Calculated properties

Compound  Space group  Case  Method  Computed band gap [eV]
HfSiGe2O8  Cmmm  on the lattice of HfTiGe2O8  DFT-HSE06  3.58
CaCd₂Al₂Se₆  P1, #1  in the unit cell of CaMg₂Al₂Se₆  DFT-HSE06  2.65